DFT results

Compound & Symmetry & System & measured & Method & Theoretical Eg [eV] \\
\hline
monoclinic Pt₂S₂SeTe & Pm & +0.75% [010]/[100] shear strain & - & r²SCAN+D3(BJ) & 0.00 \\
hexagonal Mn₂N (dimanganese nitride) & P6₃/mmc & at 6 GPa & - & HSE06 & 0.00 \\
cubic ordered MgTe₀.₇₅Se₀.₂₅ & Pm3̄m & - & - & evGW0@r²SCAN & 1.51 \\
orthorhombic CaHAs & Pnma & - & - & r2SCAN & 0.85 \\
tetragonal Ca₂CuAuO₄ & P4/mmm & - & - & HISS & 0.00 \\
orthorhombic K₂PtS₂ & Immm & - & - & M06 & 3.48 \\
monoclinic TiPt₂S₂Se₄ & Cm & - & - & rVV10 & 0.17 \\
tetragonal Y₂BiO₂ & I4/mmm & - & band gap 0 eV (a metal, no gap) & HISS & 0.00 \\